{"formula": "cubic cadmium telluride", "case": "Sn-for-Cd substitution (Sn_Cd), charge 0, atom: Te with 3 Cd at 2.83 Å and 1 Sn at 3.06 Å, 3.1 Å from the defect", "xc": "r²SCAN", "Bader charge of Te (ground state) [e]": -0.62, "change in the Bader charge of Te (from the perfect crystal) [e]": -0.02}